Simulation summary

| formula | symmetry | system | theory | cell volume per atom [Å^3/atom] |
|---|---|---|---|---|
| tetragonal Mg₂ScSn | P4/mmm | (001) plane strained biaxially by +1.2% | vdW-DF-cx | 21.8 |
| rhombohedral ordered Sn₀.₅Ge₀.₅S₀.₂₅Te₀.₇₅ | R3m | (0001) plane strained biaxially by +1.5% | LDA | 26.8 |